DFT results

Within HSE12, SrSn3Ti4O12 (Amm2) is found to have a calculated electronic band gap of 2.7 eV. Within LDA, MoPtO4 (#2) is found to have a calculated electronic band gap of 0.0 eV. BiRh4P3S4 (#146) was studied in B3PW91, where its calculated electronic band gap equals 2.0 eV. Within r2SCAN50, NaCaSb (F-43m) is found to have a calculated electronic band gap of 4.1 eV.